DFT results

Sr2ZnPdO5 (No. 36) was studied in r2SCAN, where its E_g (r2SCAN, no SOC) equals 0.69 eV.
CsRbCdH4 (No. 63) was studied in r2SCAN, where its E_g (r2SCAN, no SOC) equals 3.65 eV.
Ba3OTe2 (No. 62) was studied in r2SCAN, where its E_g (r2SCAN, no SOC) equals 2.07 eV.
delta-yttrium(III) sulfide was studied in r2SCAN, where its E_g (r2SCAN, no SOC) equals 1.87 eV. Measurements on it find a band gap of 2.58 eV (monoclinic).